DFT results

With r2SCAN, we obtain for intermetallic ScZr2Al (space group I4/mmm) an interband imaginary permittivity ε″ at 0.5 eV of 48, an interband imaginary permittivity ε″ at 0.75 eV of 40, an interband imaginary permittivity ε″ at 1 eV of 38, an interband imaginary permittivity ε″ at 1.25 eV of 37, an interband imaginary permittivity ε″ at 1.5 eV of 28 and an interband imaginary permittivity ε″ at 2 eV of 25. With r2SCAN, we obtain for ScMn2B6 (scandium manganese boride) (space group Immm) an abs(CQ) for Mn of 21.9 MHz and a highest zero-field quadrupole resonance frequency of the Mn nuclei of 6.08 MHz.